compound  symmetry  method  result
SrNiBN  P4/nmm  r2SCAN  E$_f$ -0.83 eV/atom
tetragonal SnInTe$_2$  P4/mmm, No. 123  r2SCAN+rVV10  volume per atom 30.7 A^3/atom